Calculated properties

- MAX-phase Ta$_{2}$GaC, bismuth-for-tantalum substitution (BiTa), 1-in-16 replacement: HSE06 density of states within about 0.4 eV of the Fermi energy 0.281 states/eV per atom
- SrCuGe (No. 129), gold-for-copper substitution (AuCu), 1-in-8 replacement: PBEsol density of states within about 0.4 eV of the Fermi energy 0.508 states/eV per atom
- Lu5ScAl2N (I4mm): r2SCAN density of states within about 0.4 eV of the Fermi energy 0.743 states/eV per atom, polycrystalline shear modulus in the Voigt-Reuss-Hill approximation 51.45 GPa, Young's modulus (Voigt–Reuss–Hill average) 125.7 GPa, alloy formation enthalpy from the Fm-3m parent compounds Sc$_{6}$Al$_{2}$N and Lu$_{6}$Al$_{2}$N 4.055 meV/atom, Poisson's ratio (Hill) 0.222, polycrystalline longitudinal sound velocity 4.137 km s⁻¹
- PtAgCuAl9 (P4mm), Pb substituting for Al (site 9 of 9), 1 in 36: r²SCAN+rVV10 density of states within about 0.4 eV of the Fermi energy 0.290 states/eV per atom
- tungsten diboride (No. 166), neutral oxygen interstitial ($\mathrm{O_{i}}$), 36 atoms per supercell: PBEsol density of states within about 0.4 eV of the Fermi energy 0.189 states/eV per atom
- CaGa$_{4}$ (No. 69): PBEsol density of states within about 0.4 eV of the Fermi energy 0.238 states/eV per atom
- Hf$_{3}$Sb (No. 1): PBEsol density of states within about 0.4 eV of the Fermi energy 0.705 states/eV per atom
- Co$_{3}$Si (No. 225), neutral silicon vacancy (VSi), 32 atoms per supercell: r2SCAN density of states within about 0.4 eV of the Fermi energy 0.636 states/eV per atom, spin polarisation in the vicinity of the Fermi level -42.87 %, total magnetic moment per cell 35.03 μ_B, maximum spin magnetic moment on a single atom 1.885 μ_B
- Pd$_{8}$Zn$_{2}$As (No. 71): r²SCAN+SOC density of states within about 0.4 eV of the Fermi energy 0.414 states/eV per atom
- Pt$_{5}$Ag$_{6}$ (No. 8), neutral platinum vacancy (VPt) (next to 7 Ag and 5 Pt), 33 atoms per supercell: r2SCAN density of states within about 0.4 eV of the Fermi energy 0.523 states/eV per atom
- Sb4AsTe7 (P-3m1): rVV10 density of states within about 0.4 eV of the Fermi energy 0.395 states/eV per atom
- WFe$_{2}$Ni (No. 123), cobalt-for-iron substitution (CoFe), 1-in-16 replacement: PBEsol density of states within about 0.4 eV of the Fermi energy 0.868 states/eV per atom, spin polarisation in the vicinity of the Fermi level -20.65 %, total magnetic moment per cell 11.43 μ_B, maximum spin magnetic moment on a single atom 0.978 μ_B
- CaNb$_{2}$Ir$_{2}$ (No. 139), palladium-for-iridium substitution (PdIr), 1-in-10 replacement: r²SCAN+SOC density of states within about 0.4 eV of the Fermi energy 0.529 states/eV per atom
- Na2FeBr4 (Cmmm), Cl substituting for Br (5-fold site), 6.25% Cl: PBEsol density of states within about 0.4 eV of the Fermi energy 0.467 states/eV per atom, spin polarisation in the vicinity of the Fermi level -99.98 %, total magnetic moment per cell 16 μ_B, maximum spin magnetic moment on a single atom 3.514 μ_B
- BaInTeO$_{6}$ (No. 149), neutral barium self-interstitial ($\mathrm{Ba_{i}}$), 27 atoms per supercell: r2SCAN density of states within about 0.4 eV of the Fermi energy 0.595 states/eV per atom
- Y$_{2}$Ge$_{2}$Bi (No. 127), antimony-for-bismuth substitution (SbBi), 1-in-6 replacement: r²SCAN+SOC density of states within about 0.4 eV of the Fermi energy 0.508 states/eV per atom
- Zr3TiWSi3 (P-6c2): LDA density of states within about 0.4 eV of the Fermi energy 0.617 states/eV per atom
- WRu2 (C2/c), Nb substituting for W, 1 in 16: HSE06 density of states within about 0.4 eV of the Fermi energy 0.551 states/eV per atom
- Mg$_{2}$ScPd (No. 63): AM05 density of states within about 0.4 eV of the Fermi energy 0.644 states/eV per atom
- ThAsS (No. 129), neutral carbon interstitial ($\mathrm{C_{i}}$), 24 atoms per supercell: LDA density of states within about 0.4 eV of the Fermi energy 0.284 states/eV per atom
- WRu$_{3}$Si$_{2}$ (No. 123): rev-vdW-DF2 density of states within about 0.4 eV of the Fermi energy 0.436 states/eV per atom
- ZnPbTi$_{4}$N$_{2}$ (No. 187): LDA density of states within about 0.4 eV of the Fermi energy 0.558 states/eV per atom
- HfRh$_{3}$Ge$_{2}$ (No. 194), neutral hafnium antisite on the rhodium site (HfRh) (14-fold site), 36 atoms per supercell: HSE06 density of states within about 0.4 eV of the Fermi energy 0.263 states/eV per atom
- iron(II,III) oxide (No. 38), boron-for-oxygen substitution (BO) (site 2 of 3), 1-in-24 replacement: r2SCAN density of states within about 0.4 eV of the Fermi energy 0.277 states/eV per atom, spin polarisation in the vicinity of the Fermi level 8.97 %, total magnetic moment per cell 1.414 μ_B, maximum spin magnetic moment on a single atom 3.882 μ_B
- ordered PtS$_{0.8}$SeTe$_{0.2}$ (No. 156): rVV10 density of states within about 0.4 eV of the Fermi energy 0.324 states/eV per atom
- BaMg$_{6}$Ag$_{4}$ (No. 187), neutral magnesium vacancy (VMg) (11-fold site), 33 atoms per supercell: N12 density of states within about 0.4 eV of the Fermi energy 0.530 states/eV per atom
- WTi$_{7}$Si$_{5}$Ge$_{3}$ (No. 6), neutral silicon vacancy (VSi) (site 2 of 5), 32 atoms per supercell: HSE06 density of states within about 0.4 eV of the Fermi energy 0.466 states/eV per atom
- MnCo$_{10}$Ni (No. 25): r2SCAN density of states within about 0.4 eV of the Fermi energy 0.831 states/eV per atom, spin polarisation in the vicinity of the Fermi level -62.83 %, maximum spin magnetic moment on a single atom 3.025 μ_B
- Mn2AuN (R-3m), neutral N vacancy, 28-atom cell: PBEsol density of states within about 0.4 eV of the Fermi energy 0.648 states/eV per atom, spin polarisation in the vicinity of the Fermi level -34.80 %, total magnetic moment per cell 34.98 μ_B, maximum spin magnetic moment on a single atom 2.443 μ_B
- BaAuCu (No. 187), lithium-for-gold substitution (LiAu), 1-in-8 replacement: PBEsol density of states within about 0.4 eV of the Fermi energy 0.433 states/eV per atom
- B2 TiRu: vdW-DF3-opt1 density of states within about 0.4 eV of the Fermi energy 0.309 states/eV per atom
- TaW$_{3}$S$_{6}$Se$_{2}$ (No. 25), arsenic-for-selenium substitution (AsSe), 1-in-4 replacement: rev-vdW-DF2 density of states within about 0.4 eV of the Fermi energy 0.304 states/eV per atom